DFT results

Calculations on an atomically thin sheet of Cl2 Ni1 (P6$_{3}$mc, No. 186) (3-layer stack) with rVV10 yield a net magnetic moment of 0.67 μB/atom.
With PET-MAD-S 1.6+D3(BJ) (machine-learned potential), we obtain for an atomically thin sheet of Al1 As1 S1 Si1 (P3m1, No. 156) (thickness 1 layer) a cleavage energy of 0.30 J/m2.
Calculations on a (001)-oriented slab of La3 P2 Pt3 (about 8 Å thick, orientation given in the ordered crystal's axes, with silver in place of the outermost platinum) with r2SCAN meta-GGA yield a calculated band gap of 0.00 eV.
With r2SCAN meta-GGA, we obtain for Mg substituting for Tl in TlGaO2 (Ima2) (1 in 8) a net spin moment of the cell of 1 μB and a largest spin moment on one atom of 0.090 μB.
With HSEsol, we obtain for the point defect Ti$_\text{Nb}$ (site 3 of 3) in Nb5 Ta7 (Cmmm, No. 65) (sublattice concentration 1/10) a density of states within about 0.4 eV of the Fermi level of 1.150 states/eV per atom.
With DFT (PBEsol), we obtain for a neutral Al vacancy in θ-Al2Cu (I4/mcm) (24-atom cell) a density of states within about 0.4 eV of the Fermi level of 0.373 states/eV per atom.
With DFT (PBEsol), we obtain for Cr1 W1(110) (Pm-3m, No. 221) (8.5 Å thick layer) a density of states within about 0.2 eV of the Fermi level of 1.024 states/eV per atom.
Calculations on Al4 Pt1 Rh3 (P4/mmm, No. 123) with PET-MAD-S 1.6 (machine-learned potential) (remark: doubtful: it relaxed to a cell whose proportions differ from the given one's by over 8%; without LO-TO splitting) yield a highest zone-center phonon frequency of 404 cm-1.
With r2SCAN+rVV10, we obtain for Ag8 Au1 Pt2(100) (C2/m, No. 12) (21.0 Å thick layer) a density of states within about 0.2 eV of the Fermi level of 0.323 states/eV per atom.
With HSEsol, we obtain for the (11-20) surface of RbLiRuF6 (P312) (5.3 Å film) (remark: doubtful: the run may have ended in a false, metastable or unconverged electronic or spin state) a calculated band gap of 2.66 eV.
With DFT (PBEsol), we obtain for Sc6PtSe5 (C2/m) a lowest optical phonon at the zone centre (negative if imaginary) of 84.78 cm⁻¹.
Calculations on the point defect Mn$_\text{Ti}$ in Cu1 Mo1 Ti1 Zr1 (F-43m, No. 216) (sublattice concentration 1/8) with r2SCAN+rVV10 yield a density of states within about 0.4 eV of the Fermi level of 0.702 states/eV per atom, a spin polarisation near the Fermi level of 4.44 %, a net spin moment of the cell of 4.636 μB and a largest spin moment on one atom of 3.752 μB.
With HSE06 hybrid DFT, we obtain for a (001)-oriented slab of Bi1 Nb1 Zr3 (about 11 Å thick, orientation given in the ordered crystal's axes, with antimony in place of the outermost bismuth) a density of states within about 0.2 eV of the Fermi level of 1.005 states/eV per atom.
With HSE06 hybrid DFT, we obtain for Ag2CuAsO4 (P1) a formation energy of -0.71 eV/atom.
Calculations on Pt3 S3 Se4 Te1 Ti1 (Cm, No. 8) with r2SCAN+D3(BJ) yield a volume of 21.3 Å³/atom.
Calculations on the (010) surface of CdZn4Se2Te3 (Cm) (4.2 Å film) with HISS yield a calculated band gap of 3.44 eV.
Calculations on the point defect Zn$_\text{Tl}$ in Cl6 Re1 Tl2 (Fm-3m, No. 225) (sublattice concentration 1/8) with DD-RSH-CAM (remark: not the ground state) yield a net spin moment of the cell of 5 μB and a largest spin moment on one atom of 0.933 μB.
Calculations on Ge2 Si1(100) (P2$_{1}$, No. 4) (H-passivated thin film, t = 11.7 Å) with DFT-LDA yield an electron affinity of 3.91 eV.
With DFT (PBEsol), we obtain for Au1 Ni2 Sn4(11-20) (R-3m, No. 166) (10.5 Å thick layer) a surface energy of 0.97 J/m2.
With MACE-MPA-0 (machine-learned potential), we obtain for Nb3 P8 Ta1 (P1, No. 1) a bulk modulus of 159 GPa.
With HSE06 hybrid DFT, we obtain for the neutral point defect Vac$_\text{S}$ (site 3 of 3) in Pb6 S5 Te1 (P-3m1, No. 164) (36-atom simulation cell) a calculated widest gap near the Fermi level of 0.476 eV and a calculated gap between filled and empty levels of 0.463 eV.
Calculations on the point defect Be$_\text{Ge}$ in tetragonal GeO$_{2}$ (sublattice concentration 1/8) with mBEEF (remark: doubtful: the moment doesn't fit the electron count, so bands are partly filled on this k-mesh) yield a net spin moment of the cell of 1.656 μB and a largest spin moment on one atom of 0.197 μB.
Calculations on a (001)-oriented slab of Pd8 Pt1 Sn2 (about 12 Å thick, orientation given in the ordered crystal's axes, with nickel in place of the outermost palladium) with AM05 yield a density of states within about 0.2 eV of the Fermi level of 1.055 states/eV per atom, a spin polarisation near the Fermi level of -43.05 % and a largest spin moment on one atom of 0.748 μB.
With r2SCAN+SOC, we obtain for I5 In2 Tl3(110) (C2/m, No. 12) (9.2 Å thick layer) (remark: doubtful: it includes the strain energy of another functional's geometry) a surface energy of 0.14 J/m2.
With HSE06 hybrid DFT, we obtain for C4 Ta1 Zr4 (I4/m, No. 87) a calculated band gap of 0.00 eV.
With r2SCAN+rVV10, we obtain for In2 Pt3 (P6$_{3}$/mmc, No. 194) (remark: doubtful) a density of states within about 0.4 eV of the Fermi level of 0.201 states/eV per atom.
Calculations on ZrTiSn (P-62m) with DFT (PBEsol) (remark: without LO-TO splitting) yield a highest zone-center phonon frequency of 281 cm-1.
Calculations on the point defect S$_\text{Cl}$ in Cl6 Fr2 Pt1 (Fm-3m, No. 225) (sublattice concentration 1/24) with HSE06 hybrid DFT (remark: doubtful) yield a calculated widest gap near the Fermi level of 1.863 eV.
Calculations on CuGaSn2O6 (R3) with LAK (remark: doubtful: it includes the strain energy of another functional's geometry) yield a formation energy of -1.71 eV/atom.
Calculations on Cu2 P1(100) (P4/nmm, No. 129) (10.9 Å thick layer) with DFT (PBEsol) yield a calculated band gap of 0.00 eV.
With HSE06 hybrid DFT, we obtain for N3 Nb2 (Pnma, No. 62) (remark: doubtful: it includes the strain energy of another functional's geometry) a formation energy of -1.01 eV/atom.
Calculations on the point defect Cl$_\text{S}$ in Mg1 S2 Zn1 (P-4m2, No. 115) (sublattice concentration 1/16) with r2SCAN meta-GGA yield a lattice constant a of 3.943 Å, a lattice constant c of 5.551 Å, a mean distance from the doped site to its 4 nearest neighbours of 2.646 Å and a change in volume per atom of 2.268 %.